Simulation summary

dielectric-dependent range-separated hybrid r2SCAN gives Si substituting for S in free-standing monolayer 1T-PtS2 a favored charge state with the Fermi energy at the gap centre of 0.00 e, a highest stable charge state of 1 e and a most negative stable charge state of -1 e.
rev-vdW-DF2 gives Ga on Sn's site beside a vacancy of S in free-standing monolayer 1T-SnS2 a favored charge state with the Fermi energy at the gap centre of 1 e.
dielectric-dependent range-separated hybrid r2SCAN gives interstitial B inside the layer in free-standing monolayer InSe a favored charge state with the Fermi energy at the gap centre of 1 e, a highest stable charge state of 1 e and a most negative stable charge state of -1 e.
rev-vdW-DF2 predicts that Nb interstitial within a freestanding 2H-MoS2 monolayer has a favored charge state with the Fermi energy at the gap centre of 0.00 e.
dielectric-dependent range-separated hybrid r2SCAN predicts that N atom adsorbed on the surface of a freestanding 1T-ZrS2 monolayer (remark: a further charge may be stable) has a favored charge state with the Fermi energy at the gap centre of 0.00 e, a highest stable charge state of 1 e and a most negative stable charge state of -1 e.
HSE gives interstitial Mn inside the layer in free-standing monolayer 2H-MoTe2 a favored charge state with the Fermi energy at the gap centre of 0.00 e, a highest stable charge state of 1 e and a most negative stable charge state of -1 e.
rev-vdW-DF2 with HSE06 band edges predicts that B at the Te position in rhombohedral antimony(III) telluride (R-3m) (6c Wyckoff site, 3 Sb neighbors at an average of 3.00 Å, chemical potentials referenced to the elemental phases (Δμi = 0)) (remark: an unsure finite-size correction; not checked against measurements) has a preferred defect charge q with the electron chemical potential at mid-gap of -1 e.
r2SCAN+rVV10 predicts that the P_N substitutional defect in freestanding single-layer β-ZrNCl (remark: a further charge may be stable) has a favored charge state with the Fermi energy at the gap centre of 0.00 e.
dielectric-dependent range-separated hybrid r2SCAN predicts that Ta on W's site in free-standing monolayer WS2 (2H) under 2% biaxial tension (remark: a charge is only barely stable) has a favored charge state with the Fermi energy at the gap centre of -1 e, a highest stable charge state of 1 e and a most negative stable charge state of -1 e.
r2SCAN+rVV10 gives Co substituting for Zr in free-standing monolayer 1T-ZrSe2 a favored charge state with the Fermi energy at the gap centre of -1 e.
HSE predicts that Zr substituting for Pt in free-standing monolayer 1T-PtSe2 has a favored charge state with the Fermi energy at the gap centre of 0.00 e and an only thermodynamically stable charge state of 0.00 e.